Compound  System  Theory  Remark  Result
α-FeSi₂/Si(001) interface, with interfacial F  -  r2SCAN with HSE06 band edges  this method failed its lab check  electron barrier 0.78 eV; hole barrier 0.34 eV
1L WSSe (Se side down) supported on Nb(110)  -  r2SCAN+rVV10 with HSE06 band edges  this method failed a lab check: a barrier's change between two contacts, against spectra  electron barrier 0.877 eV; hole barrier 1.053 eV
1L MoS₂ covered by Si₀.₈Hf₀.₂O₂  -  r2SCAN with hybrid band edges  a learned potential made the glass; this method failed its lab check  electron barrier 3.013 eV; hole barrier 3.854 eV
P-6m2 NbN(10-10) on Pa-3 RuS2(100)  -  r2SCAN+rVV10 with HSE06 band edges  this method failed a lab check: a barrier's change between two metals on one substrate  electron barrier 0.52 eV; hole barrier 1.23 eV
amorphous Si0.8Ga0.2O1.9 on monolayer WS2  -  r2SCAN with hybrid band edges  a learned potential made the glass; this method failed its lab check  electron barrier 1.771 eV; hole barrier 4.358 eV
Fd3̄m LuRh₂(111) contact on P4₂/mnm TiO₂(101)  -  r2SCAN+rVV10 with HSE06 band edges  this method failed a lab check: a barrier's change between two metals on one substrate  electron barrier 0.43 eV; hole barrier 2.94 eV
AuCu on ZnTe(110)  -  r2SCAN with HSE06 band edges  this method failed its lab check  electron barrier 1.18 eV; hole barrier 0.78 eV
Cu3Au(111) on Li2CO3(001) (zabuyelite structure)  -  r2SCAN+rVV10 with HSE06 band edges  -  electron barrier 4.07 eV
I4/mmm WSi2(001) on R-3m RbPrSe2(10-14)  -  r2SCAN+rVV10 with HSE06 band edges  this method failed a lab check: a barrier's change between two metals on one substrate; 4f levels left out  electron barrier 0.77 eV; hole barrier 1.75 eV
I4/mcm TiSb₂(101) contact on P4̄m2 AlGaAs₂(112) [zincblende (110)]  -  r2SCAN+rVV10 with HSE06 band edges  this method failed a lab check: a barrier's change between two metals on one substrate  electron barrier 0.94 eV; hole barrier 0.81 eV
HfSi₂/Si(001) interface, with interfacial Ge  -  r2SCAN with HSE06 band edges  this method failed its lab check  electron barrier 0.30 eV; hole barrier 0.82 eV
NbN/Si(111) interface  -  r2SCAN with HSE06 band edges  this method failed its lab check  electron barrier 0.62 eV; hole barrier 0.50 eV
NiGe(212)/Ge(001) interface with interstitial F  1.55×10¹⁴ per cm²  r²SCAN  another sort of site lies lower; the Fermi level reaches a band edge; an idealized interface; this method failed its lab check  electron barrier 0.38 eV; hole barrier -0.02 eV
VSi₂/Ge(110) interface  -  r2SCAN with HSE06 band edges  -  electron barrier 0.62 eV; hole barrier 0.03 eV
LuSi/Si(001) interface, with interfacial Er  -  r2SCAN with HSE06 band edges  this method failed its lab check; 4f levels left out  electron barrier 0.26 eV; hole barrier 0.86 eV
Ca5Au2 on InAs(001)  -  r2SCAN with HSE06 band edges  this method failed its lab check  electron barrier -0.74 eV; hole barrier 0.99 eV
VB2 on SiGe(110)  -  r2SCAN with HSE06 band edges  this method failed its lab check  electron barrier 0.61 eV; hole barrier 0.42 eV
α-FeSi2 on GaN(000-1)  -  r2SCAN with HSE06 band edges  this method failed its lab check  electron barrier -0.79 eV; hole barrier 3.94 eV
hydrogen interstitial defect at the junction of C49-TiSi₂(010) with silicon (001)  1.69×10¹⁴ per cm²  r²SCAN  another sort of site lies lower; an idealized interface; this method failed its lab check  electron barrier 0.42 eV; hole barrier 0.36 eV
SrVO₃/diamond(110) interface  -  r2SCAN with HSE06 band edges  this method failed its lab check  electron barrier 3.45 eV; hole barrier 1.85 eV
P6/mmm HfB₂(112̄0) contact on Pnma SrIn₂O₄(100)  -  r2SCAN+rVV10 with HSE06 band edges  this method failed a lab check: a barrier's change between two metals on one substrate  electron barrier 0.30 eV; hole barrier 3.19 eV
Pbam Y₄C₅(010) contact on P4̄m2 InGaSb₂(100) [zincblende (110)]  -  r2SCAN+rVV10 with HSE06 band edges  this method failed a lab check: a barrier's change between two metals on one substrate  electron barrier -0.28 eV; hole barrier 0.39 eV
InAs covered by SiO₀.₈N₀.₈  -  r2SCAN with hybrid band edges  a learned potential made the glass; this method failed its lab check  electron barrier 4.072 eV; hole barrier 2.12 eV
Ge covered by Nd₀.₉In₀.₁O₁.₅  -  r2SCAN with hybrid band edges  a learned potential made the glass; this method failed its lab check; 4f levels left out  electron barrier 2.263 eV; hole barrier 1.672 eV
WSi2 on O-terminated diamond(111)  -  r2SCAN with HSE06 band edges  this method failed its lab check  electron barrier 2.47 eV; hole barrier 2.83 eV
P6₃/mmc Mg(101̄0) contact on Pnna GeAsSe(001)  -  r2SCAN+rVV10 with HSE06 band edges  this method failed a lab check: a barrier's change between two metals on one substrate  electron barrier 0.99 eV; hole barrier 1.29 eV
Pm-3m CuAu3(110) on P-4m2 Si3Ge(112) [diamond structure (110)]  -  r2SCAN+rVV10 with HSE06 band edges  this method failed a lab check: a barrier's change between two metals on one substrate  electron barrier 0.62 eV; hole barrier 0.21 eV
TiGa₃/3C-SiC(001) interface  -  r2SCAN with HSE06 band edges  this method failed its lab check  electron barrier 0.30 eV; hole barrier 1.92 eV
P6₃/mmc Ru(0001) contact on P2₁3 RuSi(110)  -  r2SCAN+rVV10 with HSE06 band edges  this method failed a lab check: a barrier's change between two metals on one substrate  electron barrier 0.45 eV; hole barrier 0.25 eV
P6₃/mmc La(0001) contact on Pm3̄m LaAlO₃(110)  -  r2SCAN+rVV10 with HSE06 band edges  this method failed a lab check: a barrier's change between two metals on one substrate  electron barrier 0.57 eV; hole barrier 4.30 eV
BaO(001) with a RuAl(110) overlayer  -  r2SCAN+rVV10 with HSE06 band edges  -  electron barrier 1.36 eV
Li-terminated LiAlO₂(101) with a Sb(0001) overlayer  -  r2SCAN+rVV10 with HSE06 band edges  -  electron barrier 3.73 eV